Computed values

Q: What does DFT-PBEsol give for BaErB2O6 (R-3, no. 148)?
A: The formation energy is -2.76 eV/atom.

Q: What does SCAN+rVV10 give for RbKF2 (R-3m, no. 166)?
A: The volume is 20.0 Å³/atom.

Q: What does MACE-MPA-0 (machine-learned potential) give for aluminium diboride (P6/mmm, no. 191) (-1% uniaxial strain along [0001])?
A: The energy relative to the unstrained cell is 0.757 meV/atom and the uniaxial stress, positive in tension is -2.937 GPa.

Task: estimate the HISS result for β-cobalt(II) pyroarsenate (C2/m, no. 12).
Answer: net magnetic moment 0.55 μB/atom

Q: What does DFT-PBEsol give for rhombohedral barium bismuth oxide (remark: doubtful: the gap is so narrow that the bands may be crossed or inverted)?
A: The theoretical band gap is 0.11 eV.

Task: estimate the DFT-PBEsol result for La2Br4ICl (Amm2, no. 38) (+1.2% shear strain between [010] and [100]).
Answer: static dielectric constant 8.7

Q: What does PBEsol on HSE06 bands+SOC give for ZnGa2GeN4 (I-42m, no. 121)?
A: The electron mobility at 300 K (mean over directions) is 1427 cm²/(V s), the electron mobility at 300 K (in the basal plane) is 1402 cm²/(V s), the electron mobility at 300 K (along c) is 1478 cm²/(V s), the hole mobility at 300 K (mean over directions) is 87.34 cm²/(V s), the hole mobility at 300 K (in the basal plane) is 80.63 cm²/(V s) and the hole mobility at 300 K (along c) is 100.8 cm²/(V s).

Task: estimate the mBJ result for Li2SnGeSe4 (Cm, no. 8) (remark: doubtful).
Answer: hole mass (harmonic mean over directions) 0.660 m_e